Simulation summary

According to RPBE on r²SCAN geometries, dissolved Cu in W2C in P-31m (rich conditions defined by equilibrium with the elemental solids or by vacancy formation energies falling to zero, other intermetallic or compound phases disregarded) (remark: not checked against measurements) has an activation energy for interstitial diffusion at equilibrium under W-rich conditions, referenced to the most stable site of 4.12 eV and an activation energy for interstitial diffusion at equilibrium under C-rich conditions, referenced to the most stable site of 4.17 eV.